Calculated properties

Compound & Symmetry & Functional & Result \\
\hline
Ni$_5$Pt$_7$ & Pmmm, #47 & r2SCAN & volume 13.7 Å3/atom \\
Zn$_2$InGa$_2$ & I4/mmm, #139 & r2SCAN & K$_0$ 60 GPa \\
PbZnUO$_5$ & C2/c, #15 & r2SCAN shifted to the HSE06 gap & refractive index extrapolated to infinite wavelength 2.12; ε$_∞$ 4.47; n at 589 nm 2.18; long-wavelength Δn 0.138; double refraction for 589 nm light 0.143; ν$_d$ 23 \\
CaNi$_4$P$_3$ & P4/mmm, #123 & r2SCAN & ε$_1$ at 633 nm 0.61; imaginary part of the relative permittivity at 633 nm 9.3 \\
K$_3$HTe & Pm$\bar{3}$m, #221 & HSE06 & computed band gap E$_g$ 3.90 eV \\
Ru$_4$AlSi$_3$ & I4/mmm, #139 & r2SCAN & second-order elastic constant C$_{11}$ 432 GPa; second-order elastic constant C$_{12}$ 235 GPa; second-order elastic constant C$_{13}$ 144 GPa; second-order elastic constant C$_{33}$ 510 GPa; second-order elastic constant C$_{44}$ 94.2 GPa; second-order elastic constant C$_{66}$ 190 GPa \\
YTh2B6C3 & P6/mmm & r2SCAN & resistivity–mean free path product along the worst axis 16.8 ×10⁻¹⁶ Ω m² \\
FePdBr$_6$ & C2/m, #12 & r2SCAN+U+rVV10 shifted to the HSE06 gap & principal refractive index at 589 nm (34° from a) 3.90; principal refractive index at 589 nm (axis inclined 54° to c) 3.18; index of refraction along b at a wavelength of 589 nm 3.64 \\
KCu$_2$P & I4$_1$/amd, #141 & r2SCAN & formation energy -0.24 eV per atom \\
La$_2$AgGa$_7$ & P$\bar{4}$m2, #115 & r2SCAN & shear elastic modulus 39.7 GPa; elastic modulus 102 GPa; negative ratio of transverse to axial strain 0.28; crystallographic density D$_x$ 7.11 g/cc; bulk modulus −V(∂P/∂V) 77.3 GPa; universal anisotropy factor A$_U$ 0.13 \\
CrSbS$_2$ & Pc, #7 & r2SCAN+rVV10 & resistivity–mean free path product along the worst axis 729 ×10⁻¹⁶ Ω m² \\
Sr$_2$Cu$_4$AgGe$_3$ & P$\bar{4}$m2, #115 & r2SCAN & formation energy -0.31 eV per atom \\